Relaxed structures from a DFT study of Na on Mg's site in MgZn3Se4 (P-43m)

They can include metastable forms and reference structures, such as a clean host or a free molecule. Learned potentials proposed many of the starting structures, and made any amorphous part.

A periodic cell (Mg5NaSe24Zn18, charge -1), relaxed in DD-RSH-CAM:
48
Lattice="-5.7376 -5.7376 5.7376 -5.7376 5.7376 5.7376 -5.7376 0 -11.4751" pbc="T T T"
Se -7.188 1.436 -7.218
Mg -5.735 -0.003 -5.765
Zn -8.614 2.843 -5.776
Zn -8.622 -2.861 -5.701
Se -7.18 -1.431 -4.272
Se -10.025 1.461 -4.27
Se -9.964 -4.213 -4.203
Zn -11.456 -2.858 -2.863
Zn -5.742 -2.858 -2.858
Zn -8.618 0.007 -2.869
Zn -2.876 0.034 -2.886
Zn -11.53 2.838 -2.849
Se -4.259 -1.468 -1.47
Se -7.197 1.468 -1.467
Se -10.02 4.258 -1.466
Se -7.188 -4.266 -1.431
Se -10.032 -1.417 -1.43
Se -12.969 1.431 -1.423
Zn -8.612 -2.843 -0.002
Mg -11.511 0.002 0.038
Mg -5.72 0.003 -0.037
Na -0.022 0.014 0
Zn -8.611 2.871 0
Se -10.041 -4.262 1.426
Se -7.198 -1.418 1.43
Se -4.259 1.434 1.422
Se -12.97 -1.47 1.468
Se -10.029 1.466 1.463
Se -7.208 4.26 1.469
Zn -5.695 2.841 2.849
Zn -11.483 -2.854 2.855
Zn -5.764 -2.857 2.859
Zn -14.357 0.028 2.883
Zn -8.607 0.009 2.868
Zn -2.872 -0.047 2.861
Se -7.268 -4.206 4.194
Se -4.242 4.202 4.227
Se -4.301 -1.464 4.295
Se -10.048 -1.428 4.269
Se -7.2 1.465 4.27
Zn -8.607 -2.858 5.696
Mg -5.746 0.008 5.738
Mg -11.497 -0.003 5.764
Zn -8.617 2.845 5.774
Se -7.187 -1.467 7.178
Se -10.039 1.433 7.218
Se -7.256 4.194 7.256
Zn -8.616 -0.053 8.613

A periodic cell (Mg5NaSe24Zn18, net moment 1 μB), relaxed in DD-RSH-CAM with forces of up to 0.14 eV/Å left:
48
Lattice="-5.7376 -5.7376 5.7376 -5.7376 5.7376 5.7376 -5.7376 0 -11.4751" pbc="T T T"
Se -7.217 1.472 -7.238
Zn -8.624 -2.839 -5.69
Mg -5.75 0.018 -5.749
Zn -8.545 2.795 -5.634
Se -7.19 -1.423 -4.264
Se -9.965 -4.242 -4.238
Se -10.052 1.465 -4.245
Zn -11.431 -2.868 -2.877
Zn -5.754 -2.848 -2.851
Zn -8.616 0.006 -2.855
Zn -2.911 0.05 -2.863
Zn -5.747 2.877 -2.861
Zn -11.532 2.882 -2.836
Se -4.289 -1.443 -1.452
Se -7.216 1.481 -1.456
Se -10.033 4.289 -1.459
Se -7.192 -4.257 -1.425
Se -10.024 -1.434 -1.439
Se -12.954 1.459 -1.407
Zn -8.612 -2.845 0.009
Mg -11.486 0 0.027
Mg -5.746 0.026 -0.008
Zn -8.645 2.873 -0.004
Se -10.048 -4.25 1.44
Se -12.952 -1.438 1.495
Se -7.212 -1.415 1.451
Se -10.04 1.476 1.474
Se -4.255 1.476 1.47
Se -7.254 4.296 1.459
Zn -5.868 2.796 2.794
Zn -5.788 -2.84 2.881
Zn -2.88 -0.059 2.865
Zn -14.359 0.049 2.904
Zn -8.634 0.007 2.87
Se -4.031 4.004 4.013
Se -7.242 -4.242 4.22
Se -4.306 -1.459 4.301
Se -10.044 -1.439 4.28
Se -7.243 1.461 4.307
Na -5.647 5.631 5.64
Zn -8.602 -2.869 5.687
Mg -5.747 0.011 5.74
Mg -11.499 -0.005 5.754
Zn -8.65 2.884 5.783
Se -7.2 -1.482 7.193
Se -10.068 1.459 7.217
Se -7.245 4.219 7.234
Zn -8.536 0.088 8.537

A periodic cell (Mg5NaSe24Zn18, charge +1), relaxed in DD-RSH-CAM:
48
Lattice="-5.7376 -5.7376 5.7376 -5.7376 5.7376 5.7376 -5.7376 0 -11.4751" pbc="T T T"
Zn -8.375 -0.016 -8.551
Se -9.938 -1.393 -7.271
Se -6.958 1.459 -7.23
Zn -8.593 -2.816 -5.738
Mg -5.615 -0.015 -5.714
Zn -8.397 2.697 -5.746
Se -9.977 -4.248 -4.372
Se -12.706 -1.366 -4.401
Se -7.176 -1.382 -4.3
Se -9.996 1.558 -4.318
Zn -11.301 -2.825 -2.947
Zn -8.596 0.073 -2.915
Zn -11.558 2.935 -2.931
Zn -5.769 -2.776 -2.846
Zn -2.939 0.206 -2.824
Se -10.031 4.308 -1.559
Se -7.204 -4.215 -1.463
Se -9.967 -1.365 -1.477
Se -12.978 1.466 -1.516
Se -7.22 1.582 -1.483
Se -4.293 -1.344 -1.418
Mg -5.939 -0.02 -0.105
Mg -11.481 0.06 -0.052
Zn -8.726 2.911 -0.058
Zn -8.586 -2.783 -0.014
Se -10.035 -4.149 1.437
Se -12.98 -1.383 1.376
Se -1.445 -1.4 1.358
Se -7.4 4.433 1.382
Se -7.211 -1.377 1.522
Se -10.078 1.531 1.46
Se -4.035 1.944 1.863
Zn -11.516 -2.767 2.806
Zn -14.368 0.107 2.82
Zn -5.775 -2.822 2.943
Zn -8.733 0.031 2.857
Zn -6.328 2.963 2.876
Se -4.002 3.642 3.553
Se -7.184 -4.25 4.316
Se -10.068 -1.434 4.298
Se -7.373 1.456 4.358
Zn -8.436 -2.687 5.645
Mg -5.601 0.129 5.601
Mg -11.513 0.049 5.722
Zn -8.717 2.953 5.853
Se -10.101 1.47 7.237
Zn -8.43 0.081 8.332
Na -11.137 -0.256 11.136

A periodic cell (Mg5NaSe24Zn18, charge +2, net moment 1 μB), relaxed in DD-RSH-CAM:
48
Lattice="-5.7376 -5.7376 5.7376 -5.7376 5.7376 5.7376 -5.7376 0 -11.4751" pbc="T T T"
Se -7.367 -1.603 -9.819
Zn -8.704 -0.11 -8.479
Se -7.285 1.444 -7.169
Se -10.088 -1.547 -7.052
Zn -8.44 -2.975 -5.886
Mg -5.746 -0.042 -5.794
Mg -11.457 0.01 -5.643
Zn -8.474 2.941 -5.597
Se -7.198 -1.52 -4.343
Se -9.943 1.497 -4.312
Zn -8.547 0.002 -2.958
Zn -2.997 -0.11 -2.947
Zn -11.336 2.947 -2.926
Zn -14.26 0.208 -2.751
Zn -5.659 2.759 -2.821
Zn -11.781 -2.615 -2.571
Se -9.925 -1.519 -1.555
Se -7.19 1.431 -1.468
Se -12.638 1.469 -1.491
Se -9.929 4.348 -1.515
Se -4.277 -1.501 -1.426
Se -15.522 -0.85 -0.843
Na -0.791 0.103 -0.076
Zn -8.599 2.887 -0.065
Zn -8.573 -2.927 -0.039
Mg -11.28 -0.021 -0.004
Mg -5.726 0.001 -0.022
Se -15.501 0.85 0.851
Se -10.014 -4.314 1.395
Se -7.226 -1.433 1.411
Se -7.192 4.301 1.448
Se -12.662 -1.513 1.476
Se -9.93 1.498 1.467
Se -4.3 1.432 1.555
Zn -6.099 2.573 2.666
Zn -5.683 -2.751 2.787
Zn -14.167 -0.124 2.771
Zn -11.453 2.87 2.824
Zn -8.601 0 2.878
Se -7.602 -3.893 3.959
Se -12.93 1.455 4.188
Se -10.022 -1.454 4.278
Se -7.245 1.418 4.397
Mg -11.511 0.025 5.693
Zn -8.685 2.828 5.846
Zn -8.76 -2.754 5.903
Se -7.286 -1.388 7.27
Se -10.097 1.386 7.261

A periodic cell (Mg5NaSe24Zn18, charge +2, net moment 1 μB), relaxed in HSE06 with forces of up to 0.11 eV/Å left:
48
Lattice="-5.7376 -5.7376 5.7376 -5.7376 5.7376 5.7376 -5.7376 0 -11.4751" pbc="T T T"
Se -7.364 -1.609 -9.813
Zn -8.697 -0.109 -8.489
Se -7.301 1.455 -7.167
Se -10.068 -1.564 -7.088
Zn -8.439 -2.971 -5.875
Mg -5.747 -0.045 -5.796
Mg -11.446 0 -5.654
Zn -8.471 2.941 -5.587
Se -7.203 -1.527 -4.325
Se -9.939 1.507 -4.301
Zn -8.553 0.001 -2.959
Zn -2.987 -0.085 -2.935
Zn -11.339 2.947 -2.921
Zn -5.66 2.753 -2.824
Zn -14.264 0.203 -2.748
Zn -11.814 -2.585 -2.541
Se -7.2 -4.279 -1.553
Se -9.922 -1.532 -1.559
Se -7.199 1.435 -1.482
Se -12.663 1.489 -1.504
Se -9.918 4.336 -1.521
Se -4.265 -1.503 -1.445
Se -15.488 -0.858 -0.838
Na -0.77 0.105 -0.076
Zn -8.603 2.878 -0.067
Zn -8.575 -2.931 -0.038
Mg -11.29 -0.021 -0.008
Mg -5.716 0.008 -0.031
Se -15.463 0.854 0.86
Se -10.014 -4.311 1.398
Se -7.234 -1.429 1.403
Se -12.669 -1.523 1.492
Se -9.928 1.5 1.472
Se -7.215 4.295 1.453
Se -4.292 1.449 1.561
Zn -6.126 2.551 2.641
Zn -5.711 -2.757 2.789
Zn -14.161 -0.127 2.775
Zn -11.452 2.864 2.828
Zn -8.605 -0.005 2.872
Se -7.588 -3.9 3.976
Se -10.021 -1.461 4.267
Se -7.259 1.419 4.387
Mg -11.504 0.028 5.704
Zn -8.68 2.84 5.845
Zn -8.751 -2.765 5.884
Se -7.303 -1.394 7.271
Se -10.078 1.418 7.279
